At the r2SCAN+rVV10 level, defect chalcopyrite Ga<sub>2</sub>HgTe<sub>4</sub> (at T = 600 K) shows a frequency below which heat is carried in 100 nm grains (50%) of 26 cm-1 and a frequency below which heat is carried in 100 nm grains (90%) of 65 cm-1.
According to r2SCAN meta-GGA, LaSnSbO6 (P312) (temp. 600 K) has a frequency below which heat is carried in 100 nm grains (50%) of 77 cm-1 and a frequency below which heat is carried in 100 nm grains (90%) of 279 cm-1.
At the r2SCAN meta-GGA level, n = 3 Ruddlesden-Popper Ti<sub>3</sub>Ca<sub>4</sub>O<sub>10</sub> (at T = 300 K) shows a frequency below which heat is carried in 100 nm grains (50%) of 103 cm-1 and a frequency below which heat is carried in 100 nm grains (90%) of 372 cm-1.
At the r2SCAN+U level, FeNa<sub>4</sub>O<sub>3</sub> (Cc, no. 9) (at T = 300 K) shows a frequency below which heat is carried in 100 nm grains (50%) of 64 cm-1 and a frequency below which heat is carried in 100 nm grains (90%) of 213 cm-1.
At the r2SCAN meta-GGA level, MgWO4 (Pbcn) (at 300 K) shows a frequency below which heat is carried in 100 nm grains (50%) of 85 cm-1 and a frequency below which heat is carried in 100 nm grains (90%) of 269 cm-1.
According to r2SCAN+U, WMn<sub>3</sub>O<sub>6</sub> (R3, no. 146) (at T = 300 K) has a frequency below which heat is carried in 100 nm grains (50%) of 64 cm-1 and a frequency below which heat is carried in 100 nm grains (90%) of 182 cm-1.
According to r2SCAN meta-GGA, Mg2NbN3 (C2/c) (at 600 K) has a frequency below which heat is carried in 100 nm grains (50%) of 111 cm-1 and a frequency below which heat is carried in 100 nm grains (90%) of 320 cm-1.
At the r2SCAN+U level, ramsdellite MnO<sub>2</sub> (at T = 600 K) shows a frequency below which heat is carried in 100 nm grains (50%) of 162 cm-1 and a frequency below which heat is carried in 100 nm grains (90%) of 339 cm-1.
At the r2SCAN meta-GGA level, Hf<sub>3</sub>N<sub>4</sub> (C2/m, no. 12) (at T = 600 K) shows a frequency below which heat is carried in 100 nm grains (50%) of 106 cm-1 and a frequency below which heat is carried in 100 nm grains (90%) of 365 cm-1.
According to r2SCAN meta-GGA, alpha-SbO<sub>2</sub> (at T = 300 K) has a frequency below which heat is carried in 100 nm grains (50%) of 81 cm-1 and a frequency below which heat is carried in 100 nm grains (90%) of 246 cm-1.
At the r2SCAN meta-GGA level, PtMgO<sub>3</sub> (R3c, no. 161) (at T = 300 K) shows a frequency below which heat is carried in 100 nm grains (50%) of 113 cm-1 and a frequency below which heat is carried in 100 nm grains (90%) of 265 cm-1.
According to r2SCAN meta-GGA, SnBeAsP (I2<sub>1</sub>2<sub>1</sub>2<sub>1</sub>, no. 24) (at T = 300 K) has a frequency below which heat is carried in 100 nm grains (50%) of 70 cm-1 and a frequency below which heat is carried in 100 nm grains (90%) of 189 cm-1.